Simulation summary

PNHBr5 [Cm] by r2SCAN+D4 => density ρ 2.99 g/cm³
dolomite-type barium titanium borate [No. 148] by r2SCAN+U => density ρ 4.16 g/cm³, ΔE vs. competing phases -15 meV/atom
PSI2Cl [No. 62] by r2SCAN+D4 => density ρ 3.23 g/cm³, ΔE vs. competing phases 18 meV/atom
Pd2ThO6 [No. 162] by r2SCAN+rVV10 => density ρ 7.80 g/cm³, ΔE vs. competing phases 49 meV/atom, cohesive energy (E_coh) 5.30 eV/atom
NbVRuAl [No. 216] by PBE => density ρ 7.42 g/cm³, ΔE vs. competing phases 68 meV/atom, cohesive energy (E_coh) 6.00 eV/atom, Fermi-level density of states 0.26 per eV per atom
cubic dicopper selenide by r2SCAN => density ρ 7.11 g/cm³, cohesive energy (E_coh) 3.47 eV/atom, Fermi-level density of states 0.011 per eV per atom; vs measured: density 6.835 g/cm³ (berzelianite, X-ray); Cu2Se (phase not stated): cohesive energy 3.34 eV per atom (heats of formation)
AuGaTe2 [No. 122] by r2SCAN+rVV10 => density ρ 7.32 g/cm³, ΔE vs. competing phases 34 meV/atom, cohesive energy (E_coh) 3.19 eV/atom, Fermi-level density of states 0.00 per eV per atom
defect chalcopyrite cadmium gallium telluride by r2SCAN+rVV10 => density ρ 5.66 g/cm³, ΔE vs. competing phases -20 meV/atom, cohesive energy (E_coh) 2.93 eV/atom; vs measured: density 5.77 g/cm³ (defect chalcopyrite)
MgVSiO4 [No. 74] by r2SCAN => density ρ 4.02 g/cm³, ΔE vs. competing phases 35 meV/atom, cohesive energy (E_coh) 6.02 eV/atom
Sr3SiO5 [I4/mcm] by PBE => density ρ 4.69 g/cm³, ΔE vs. competing phases 20 meV/atom, cohesive energy (E_coh) 5.71 eV/atom
LiZn2AlTe4 [No. 121] by LDA => density ρ 5.10 g/cm³
KLi2AlF6 [No. 12] by PBE => density ρ 2.30 g/cm³, ΔE vs. competing phases 9 meV/atom, cohesive energy (E_coh) 4.65 eV/atom
Ta5Zn18 [No. 123] by r2SCAN => density ρ 10.14 g/cm³, ΔE vs. competing phases 22 meV/atom, cohesive energy (E_coh) 2.96 eV/atom, Fermi-level density of states 0.24 per eV per atom
ordered Ba1.5Sr0.5CaMoO6 [No. 115] by r2SCAN => density ρ 5.49 g/cm³, ΔE vs. competing phases 18 meV/atom, cohesive energy (E_coh) 5.80 eV/atom
Cs3Au3As2 [No. 186] by r2SCAN+rVV10 => density ρ 6.52 g/cm³, ΔE vs. competing phases 78 meV/atom, cohesive energy (E_coh) 3.00 eV/atom
CoFeO2(OH)2 [Pm] by r2SCAN+U => density ρ 4.88 g/cm³, ΔE vs. competing phases 37 meV/atom
brannerite-type CdV2O6 [C2/m] by r2SCAN => density ρ 4.80 g/cm³, ΔE vs. competing phases -15 meV/atom, cohesive energy (E_coh) 5.35 eV/atom; vs measured: density 4280 kg/m³, or 4.28 g/cm³
lithium tetrathioantimonate (Li3SbS4) [No. 50] by r2SCAN+rVV10 => density ρ 2.71 g/cm³, cohesive energy (E_coh) 3.32 eV/atom
ClF2 [P-1] by r2SCAN+rVV10 => density ρ 2.48 g/cm³, ΔE vs. competing phases 52 meV/atom, cohesive energy (E_coh) 1.65 eV/atom
KCuSe [No. 194] by r2SCAN => density ρ 4.18 g/cm³, cohesive energy (E_coh) 3.23 eV/atom
LiWN2 [No. 194] by PBE => density ρ 9.11 g/cm³, ΔE vs. competing phases 53 meV/atom, cohesive energy (E_coh) 5.68 eV/atom, Fermi-level density of states 0.64 per eV per atom
IrTeO6 [R-3] by r2SCAN => density ρ 7.65 g/cm³, cohesive energy (E_coh) 4.00 eV/atom, Fermi-level density of states 0.076 per eV per atom
CsNpO4 [No. 14] by PBE => density ρ 6.06 g/cm³, ΔE vs. competing phases -95 meV/atom, cohesive energy (E_coh) 5.54 eV/atom
Sr5La2Mn2O10 [No. 166] by r2SCAN+U => density ρ 5.28 g/cm³, ΔE vs. competing phases 42 meV/atom